Calculations on the solute Mo on the (110) surface of W in Im-3m (unreconstructed, with the step along [1-11], on the vicinal (5 4 -1) surface with terraces 11.6 Å wide, one Mo per 8.2 Å of step, with Mo in place of a top-layer W atom in the terrace's middle) with DFT-PBEsol (remark: converged only to about 0.04 eV) yield a change in the work function from the clean surface's of -0.02 eV.
With DFT-r2SCAN, we obtain for an O atom (neighbours Ga at 1.86 Å (which has 4 O), Ga at 1.95 Å (5 O), In at 2.13 Å (4 O); 3.25 Å from the defect) at an O vacancy holding one H (charge 0; as H on metal; the missing O was bonded to 2 In and 2 Ga; nearest metals Ga at 2.0 Å, Ga at 2.0 Å, In at 2.5 Å, In at 2.5 Å and In at 3.5 Å) in amorphous indium gallium zinc oxide with an atomic ratio of In:Ga:Zn = 2:3:1 (remark: not checked against measurements; a learned potential made the glass; this form is never the stable one in HSE06) an isotropic ¹⁷O hyperfine coupling of -54.1 MHz, a principal ¹⁷O hyperfine value (smallest in size) of -44.4 MHz, a principal ¹⁷O hyperfine value (middle in size) of -44.9 MHz and a principal ¹⁷O hyperfine value (largest in size) of -72.9 MHz.
Calculations on atomic H on IrSi(011), Si termination, axis convention b < a < c, precovered by 5.1 Cl per nm² (in-plane cell area 1.57 nm²) with rev-vdW-DF2 yield a shortest bond from adsorbate H to surface Ir of 1.60 Å.
With ωB97X-D3(BJ), we obtain for an intermediate in the gas-phase formation of WOClF3 and Al(CH3)2F from WOF4 and Al(CH3)2Cl via ligand exchange (singlet state, old and new bonds both present) a W-F distance (bond that the reaction breaks) of 2.18 Å, a W-F Mayer bond order (bond that the reaction breaks) of 0.31, a Al-Cl distance (bond that the reaction breaks) of 2.39 Å, a Al-Cl Mayer bond order (bond that the reaction breaks) of 0.46, a W-Cl distance (bond that the reaction forms) of 2.43 Å and a W-Cl Mayer bond order (bond that the reaction forms) of 0.71.
With PBEsol ΔSCF on r²SCAN+rVV10 geometries, we obtain for a C atom (in C6H14N; bonded to H, N and 2 C; one of 2 alike) of the adsorbed product of the step SiH3(NiPr2) → SiH3* + NiPr2* on clean (111) surface of aluminum (surface coverage 0.91 nm⁻²) (remark: not checked against measurements; the product may have lower forms) a core-level C 1s binding-energy shift (relative to C bonded to H, N and 2 C in gaseous SiH3(NiPr2), after adding the adsorbate-free surface's work function) of -1.75 eV.
With binary-encounter-Bethe (BEB) theory on G0W0 levels//ωB97X-D3(BJ), we obtain for gaseous SnBrI2 (name: bromodiiodotin) (remark: not checked against measurements) a total electron-impact ionization cross section at 10 eV of 0.187 Å², a total electron-impact ionization cross section at 12 eV of 2.13 Å², a total electron-impact ionization cross section at 15 eV of 6.14 Å², a total electron-impact ionization cross section at 20 eV of 11.3 Å², a total electron-impact ionization cross section at 30 eV of 16.9 Å² and a total electron-impact ionization cross section at 50 eV of 19.7 Å².
With PW6B95-D3(BJ)//ωB97X-D3(BJ), we obtain for the product complex of the gas-phase ligand exchange RuOF4 + Al(CH3)2Cl → RuOClF3 + Al(CH3)2F (singlet) (remark: not checked against measurements) an enthalpy at 298 K relative to the separated reactants of -165.6 kJ/mol.
Calculations on the reaction CH3OH* → CH2OH* + H* on Ru(0001) precovered with 1.9 (MeCp) per nm² (1.59 nm² cell) with rev-vdW-DF2 (remark: this method missed its lab check on clean surfaces' barriers; any barrier to entering the layer is left out) yield an energy of the transition state relative to the gas-phase reactant of 0.05 eV.
With DFT-r2SCAN, we obtain for a Ta_Al center in corundum (aluminium oxide) (net spin moment: 3 μB for charge -1, 2 μB for charge -2) (remark: this method missed its lab check) a transition level above valence band (-1/-2) of 6.99 eV and a transition level below conduction band (-1/-2) of 0.16 eV.
Calculations on Au on Mg's site in MgO in Fm-3m (charge 0, spin 1/2, about D4h symmetry, nucleus: Mg with 6 O at 2.09 to 2.12 Å, 2.99 Å from the atom with the most spin, mean of 4 alike) with r²SCAN on HSE06 geometries (remark: the isotropic part lacks core polarization) yield an isotropic ²⁵Mg hyperfine coupling a of 0.80 MHz and an axial ²⁵Mg hyperfine coupling b (A∥ = a + 2b) of -0.10 MHz.
Calculations on a Zn atom (bonded to 4 O; 3.54 Å from the defect) at an O vacancy (charge +2; the missing O was bonded to 1 Ga and 3 Zn; nearest metals Zn at 2.3 Å, Zn at 2.4 Å, Zn at 2.6 Å, Ga at 3.0 Å and Zn at 3.4 Å) in amorphous indium gallium zinc oxide with an atomic ratio of In:Ga:Zn = 2:1:3 with HSE06 on r²SCAN geometries (remark: such values missed their lab check; a learned potential made the glass) yield a quadrupole coupling C_Q of ⁶⁷Zn of 20.3 MHz.
Calculations on the etch step (*O)2SiF2 + Cl(g) → (*O)SiClF2 + *O• (Cl• breaking the Si-O back bond, from the Si side) on amorphous SiO2 with 4.1 F/nm² (bonded neighbors of one Si in the initial state: F (1.56 Å), F (1.58 Å), O (1.60 Å), O (1.61 Å), lateral cell area 1.45 nm²) with r²SCAN+rVV10 (remark: one patch of a glass that a learned potential made; one site of one small amorphous model; the surface is metastable, as it has a lower form) yield a Si-Cl distance at the transition state (a bond that the reaction forms) of 2.06 Å, a Si-O distance at the transition state (a bond that the reaction breaks) of 2.14 Å and a lower bound on the transition state's imaginary frequency of 187 cm-1.